Calculated properties

Formula & Symmetry & Case & Theory & Remark & Quadrupolar coupling constant of ⁹¹Zr [MHz] \\
\hline
monoclinic zirconium oxide & No. 14 & F_i-H_i pair, charge -1, spin 1/2, about C1 symmetry, nucleus: Zr with 7 O at 2.06 to 2.28 Å, 3.34 Å from the atom with the most spin & PBEsol on HSE06 geometries & not checked against measurements; this charge is never the stable one & -20.3 \\